Simulation summary

When the Hf_In-Zn_In complex in bixbyite In2O3 (space group Ia-3) (charge +1, spin 1/2, on the In site with 6 O at a mean 2.19 Å and the In site with 6 O at a mean 2.19 Å, about C1 symmetry, nucleus: In with 6 O at 2.12 to 2.26 Å, 2.26 Å from the atom with the most spin) is calculated with PBEsol on HSE06 geometries (remark: a lower, rearranged state exists; the isotropic part lacks core polarization), the isotropic ¹¹⁵In hyperfine coupling a is -58.8 MHz and the axial ¹¹⁵In hyperfine coupling b (A∥ = a + 2b) is 0.08 MHz.